{"compound": "Hf3TiSb2", "space_group": "Immm", "system": "(101) surface, ending in Hf over Ti", "method": "r2SCAN meta-GGA", "WF [eV]": 3.13}
{"compound": "LuZrSb", "space_group": "I4/mmm", "system": "(110) surface, ending in Zr over LuSb", "method": "r2SCAN meta-GGA", "WF [eV]": 3.42}